Fe(H2PO4)2·2H2O (P21/c) by r2SCAN+U+rVV10 => 1D u_rms(Fe) at 0 K 0.045 angstrom, 1D u_rms(H) at 0 K 0.130 angstrom, 1D u_rms(P) at 0 K 0.046 angstrom, 1D u_rms(O) at 0 K 0.067 angstrom
brownmillerite Sr2In2O5 (Ima2, no. 46) by r²SCAN => 1D u_rms(Sr) at 0 K 0.041 angstrom, 1D u_rms(In) at 0 K 0.034 angstrom, 1D u_rms(O) at 0 K 0.062 angstrom
TbMoO4F (P2_1/c, no. 14) by r²SCAN => 1D u_rms(Tb) at 0 K 0.032 angstrom, 1D u_rms(Mo) at 0 K 0.034 angstrom, 1D u_rms(O) at 0 K 0.061 angstrom, 1D u_rms(F) at 0 K 0.063 angstrom
Ba2SiO2S2 (P21/m) by r²SCAN => 1D u_rms(Ba) at 0 K 0.039 angstrom, 1D u_rms(Si) at 0 K 0.046 angstrom, 1D u_rms(O) at 0 K 0.064 angstrom, 1D u_rms(S) at 0 K 0.055 angstrom
lithium indium double tungstate (LiInW2O8) (C2/c, no. 15) by r²SCAN => 1D u_rms(Li) at 0 K 0.097 angstrom, 1D u_rms(In) at 0 K 0.034 angstrom, 1D u_rms(W) at 0 K 0.028 angstrom, 1D u_rms(O) at 0 K 0.055 angstrom
dilithium metasilicate (Li2SiO3) (Cmc2_1, no. 36) by r²SCAN => 1D u_rms(Li) at 0 K 0.081 angstrom, 1D u_rms(Si) at 0 K 0.041 angstrom, 1D u_rms(O) at 0 K 0.056 angstrom
LaRu2Si2 (I4/mmm, no. 139) by r²SCAN => 1D u_rms(La) at 0 K 0.035 angstrom, 1D u_rms(Ru) at 0 K 0.033 angstrom, 1D u_rms(Si) at 0 K 0.046 angstrom
EuIrP (P2_13, no. 198) by r²SCAN => 1D u_rms(Eu) at 0 K 0.037 angstrom, 1D u_rms(Ir) at 0 K 0.031 angstrom, 1D u_rms(P) at 0 K 0.046 angstrom
Nb2PtSe2S4 (C2/m, no. 12) by r2SCAN+rVV10 => 1D u_rms(Pt) at 0 K 0.034 angstrom, 1D u_rms(Nb) at 0 K 0.035 angstrom, 1D u_rms(Se) at 0 K 0.040 angstrom, 1D u_rms(S) at 0 K 0.048 angstrom
magnesium indium telluride (MgIn2Te4) (I-4, no. 82) by r2SCAN+rVV10 => 1D u_rms(Mg) at 0 K 0.063 angstrom, 1D u_rms(In) at 0 K 0.044 angstrom, 1D u_rms(Te) at 0 K 0.043 angstrom
NaAg3O2 (Ibam) by r²SCAN => 1D u_rms(Na) at 0 K 0.062 angstrom, 1D u_rms(Ag) at 0 K 0.047 angstrom, 1D u_rms(O) at 0 K 0.060 angstrom
Ca2Cu2HfS5 (C2/m, no. 12) by r²SCAN => 1D u_rms(Ca) at 0 K 0.058 angstrom, 1D u_rms(Cu) at 0 K 0.051 angstrom, 1D u_rms(Hf) at 0 K 0.034 angstrom, 1D u_rms(S) at 0 K 0.051 angstrom
LiH (Fm-3m) by r²SCAN => 1D u_rms(Li) at 0 K 0.088 angstrom, 1D u_rms(H) at 0 K 0.141 angstrom
perovskite YGaO3 (Pnma, no. 62) by r²SCAN => 1D u_rms(Y) at 0 K 0.035 angstrom, 1D u_rms(Ga) at 0 K 0.035 angstrom, 1D u_rms(O) at 0 K 0.053 angstrom
Zr2SeS3 (C2/m) by r2SCAN+rVV10 => 1D u_rms(Zr) at 0 K 0.042 angstrom, 1D u_rms(Se) at 0 K 0.042 angstrom, 1D u_rms(S) at 0 K 0.050 angstrom
SrCuInTe3 (P2_1/m, no. 11) by r2SCAN+rVV10 => 1D u_rms(Sr) at 0 K 0.047 angstrom, 1D u_rms(Cu) at 0 K 0.053 angstrom, 1D u_rms(In) at 0 K 0.044 angstrom, 1D u_rms(Te) at 0 K 0.041 angstrom